Computed values

Q: What does DFT-r2SCAN give for Ga2TiV5 (R3m)?
A: The heat of formation is -0.26 eV/atom.

Q: What does r2SCAN+rVV10 give for SnGe2O5 (P-1)?
A: The heat of formation is -1.75 eV/atom.

Q: What does DFT-r2SCAN give for Hf3O4 (P2/m)?
A: The heat of formation is -3.19 eV/atom.

Q: What does r2SCAN+U give for Fe4O7 (C2/c)?
A: The heat of formation is -1.41 eV/atom.

Task: estimate the DFT-r2SCAN result for AuBaPdYZr (I4mm).
Answer: heat of formation -0.51 eV/atom

Q: What does DFT-r2SCAN give for Be2Fe3Gd (P6/mmm)?
A: The heat of formation is -0.03 eV/atom.

Q: What does DFT-PBEsol give for CMn3Ti3 (Fd-3m)?
A: The heat of formation is -0.40 eV/atom.

Task: estimate the DFT-r2SCAN result for AgF3Ge (Cmc21).
Answer: heat of formation -1.90 eV/atom

Q: What does r2SCAN+rVV10 give for MgTe6Y2Zr (Fdd2) (non-spin-polarized)?
A: The heat of formation is -1.31 eV/atom.

Task: estimate the r2SCAN+rVV10 result for Te4V5 (C2/m).
Answer: heat of formation -0.55 eV/atom

Task: estimate the DFT-r2SCAN result for YZn2MoO6 (Pca21).
Answer: heat of formation -2.37 eV/atom

Task: estimate the DFT-r2SCAN result for Al2CMn2Tb (P4/mmm).
Answer: heat of formation -0.29 eV/atom

Q: What does r2SCAN+rVV10 give for 3R-CaSi2 (R-3m)?
A: The heat of formation is -0.44 eV/atom.
Experiment gives CaSi2 (C12, R-3m) a formation enthalpy of -151 kJ/mol (298 K).

Task: estimate the DFT-r2SCAN result for GaO2Y (P31m).
Answer: heat of formation -2.75 eV/atom

Task: estimate the DFT-r2SCAN result for NbO5Sc2 (P21/c).
Answer: heat of formation -3.40 eV/atom

Q: What does r2SCAN+U give for Ca2NiMoO6 (R3)?
A: The heat of formation is -2.40 eV/atom.

Task: estimate the DFT-r2SCAN result for CuW (P4/nmm).
Answer: heat of formation 0.07 eV/atom

Task: estimate the r2SCAN+rVV10 result for BiS2Sc (C2/c).
Answer: heat of formation -1.44 eV/atom

Q: What does DFT-r2SCAN give for B8Mo3Ti (Pm)?
A: The heat of formation is -0.56 eV/atom.

Q: What does DFT-r2SCAN give for AlMo3N5 (P21)?
A: The heat of formation is -0.76 eV/atom.

Task: estimate the r2SCAN+rVV10 result for BaHfSe3 (Pnma).
Answer: heat of formation -1.91 eV/atom

Task: estimate the DFT-HSE06 result for CuFeO5Y2 (Pmn21).
Answer: heat of formation -2.65 eV/atom

Q: What does r2SCAN+U give for Fe2O5Tc (C2/c)?
A: The heat of formation is -1.71 eV/atom.

Q: What does DFT-r2SCAN give for AlBBeO4 (Cmcm)?
A: The heat of formation is -2.87 eV/atom.

Q: What does DFT-r2SCAN give for CaGaGeMn3 (P-6m2)?
A: The heat of formation is -0.27 eV/atom.

Q: What does r2SCAN+rVV10 give for Ga2O5Se (Immm)?
A: The heat of formation is -1.34 eV/atom.

Task: estimate the r2SCAN+rVV10 result for Ge2S4F (C2).
Answer: heat of formation -0.73 eV/atom

Q: What does DFT-r2SCAN give for Ru4Si3 (Pnma) (no spin)?
A: The heat of formation is -0.56 eV/atom.

Q: What does r2SCAN+rVV10 give for HfMg2N4Sn (I-4)?
A: The heat of formation is -1.03 eV/atom.

Q: What does DFT-r2SCAN give for Mn2PtSrTe6 (P-3m1)?
A: The heat of formation is -0.65 eV/atom.

Task: estimate the DFT-r2SCAN result for BMo4 (P4/mbm).
Answer: heat of formation -0.12 eV/atom

Q: What does r2SCAN+rVV10 give for CmPS3 (Pnma)?
A: The heat of formation is -1.14 eV/atom.